First-principles data

- tetragonal Mg4MnSe5 [#82]: r²SCAN+rVV10 and HSE06 max. thickness-shear k² 3.3 %, largest thin-film piezoelectric coefficient e31,f 0.24 C m⁻², maximum energy harvesting figure of merit 0.92 GPa
- orthorhombic CrTa2O5N [#31]: r²SCAN+U and HSE06 max. thickness-shear k² 4.2 %, largest thin-film piezoelectric coefficient e31,f 1.29 C m⁻², maximum energy harvesting figure of merit 4.7 GPa
- trigonal InGaTeSe [#156]: r²SCAN+rVV10 and r²SCAN max. thickness-shear k² 2.9 %, largest thin-film piezoelectric coefficient e31,f 0.50 C m⁻², maximum energy harvesting figure of merit 2.3 GPa
- orthorhombic LaMg2NbN4 [#31]: DFT-r2SCAN max. thickness-shear k² 10.1 %, largest thin-film piezoelectric coefficient e31,f 1.29 C m⁻², maximum energy harvesting figure of merit 11.5 GPa
- triclinic BaAl2SiS6 [#1]: DFT-r2SCAN max. thickness-shear k² 5.2 %, largest thin-film piezoelectric coefficient e31,f 0.38 C m⁻², maximum energy harvesting figure of merit 1.4 GPa
- monoclinic Cu3GaAl2Se6 [#5]: DFT-r2SCAN max. thickness-shear k² 0.0 %, largest thin-film piezoelectric coefficient e31,f 0.04 C m⁻², maximum energy harvesting figure of merit 0.02 GPa
- tetragonal AlCrSbO6 [#102]: r²SCAN+U and HSE06 max. thickness-shear k² 0.0 %, largest thin-film piezoelectric coefficient e31,f 0.07 C m⁻², maximum energy harvesting figure of merit 0.04 GPa
- monoclinic YZrO3 [#5]: DFT-r2SCAN max. thickness-shear k² 2.4 %, largest thin-film piezoelectric coefficient e31,f 0.67 C m⁻², maximum energy harvesting figure of merit 1.9 GPa